Computed values

According to ωB97M-V//r²SCAN+rVV10, the etch step (*O)Si(CH3)3 + HCl(g) + H2O(g) → (*O)SiCl(CH3)2 + CH4(g) + H2O(g) (HCl replacing CH3, with H2O as the proton's relay) on α-cristobalite SiO2(101) with surface densities of 2.4 × 10^14 cm⁻² OSiMe3 and 2.4 × 10^14 cm⁻² OH (surface area of 1.63 nm² per cell) (remark: not checked against measurements) has a total adsorption energy of both molecules before reaction, negative if bound of -1.12 eV, an overall reaction energy, separated reactants to separated products of -1.24 eV, a final-state energy before desorption, relative to the separated reactants of -1.75 eV and an E_des of both gaseous products of 0.51 eV.